[r²SCAN] rutile SnO2 (space group P42/mnm), Zn on Sn's site, net spin 1 μB at charge -1 and 0 μB at charge -2 (remark: this method missed its lab check): (-2/-1) defect level above the top of the valence band = 0.65 eV, (-2/-1) defect level below the bottom of the conduction band = 1.12 eV
[DD-RSH-CAM] rutile (titanium(IV) oxide), interstitial molybdenum (remark: a lower state may be missing; less sure for a partly filled d or f shell; the guest may have taken a host atom's site; this method missed its lab check): (+3/+5) defect level above the top of the valence band = 2.94 eV, (+3/+5) defect level below the bottom of the conduction band = 1.18 eV
[DD-RSH-CAM] orthorhombic silicon carbodiimide nitride (space group Aea2, orthorhombic), tantalum substitutional on carbon (remark: spin-orbit coupling matters here, and is left out; less sure for a partly filled d or f shell; an unsure finite-size correction; the carriers may be the host's own; a charge may not be stable; this method missed its lab check): (-5/-3) defect level above the top of the valence band = 7.05 eV, (-5/-3) defect level below the bottom of the conduction band = 0.41 eV
[r²SCAN] interstitial oxygen in amorphous indium gallium zinc oxide (In:Ga:Zn = 10:1:1), where, in charge state 0, a peroxide bond joins an O lying 2.23 and 2.25 Å from two In atoms to an O lying 1.97 Å from Zn and 2.26 and 2.41 Å from two In atoms (remark: a learned potential made the glass; not checked against measurements, and a related check on crystals missed; one site in one model): (-2/0) defect level above the top of the valence band = 0.68 eV
[r2SCAN+rVV10 on r2SCAN geometries] single Sc impurity in organosilicate low-k glass (SiCOH) with one methyl group for each three Si, averaged over the lowest-energy site in each cell (remark: not checked against measurements; the glass is a bond-switching model): (+1/+2) defect level above the top of the valence band = 2.04 eV, (0/+1) defect level above the top of the valence band = 4.60 eV
[DD-r2SCAN] BN (space group F-43m), Be on B's site next to Be on B's site, in its lowest form at each charge (remark: the pair may not be bound; not checked against measurements): (-2/-1) defect level above the top of the valence band = 1.67 eV, pressure coefficient of ε(-1/-2) − EV = 2 meV/GPa, pressure coefficient of EC − ε(-1/-2) = 2 meV/GPa
[r²SCAN] a-Ga-Zn-O (Ga:Zn = 2:1) containing an O_i defect, site-averaged value (remark: a learned potential made the glass; not checked against measurements, and a related check on crystals missed): (-2/0) defect level above the top of the valence band = 0.45 eV
[HSE] zinc-blende GaAs (space group F-43m), interstitial Ta, in its lowest form at each charge (remark: one charge would lose its carrier to a band): (0/+1) defect level above the top of the valence band = 1.29 eV, pressure coefficient of ε(+1/0) − EV = -11 meV/GPa, pressure coefficient of EC − ε(+1/0) = 128 meV/GPa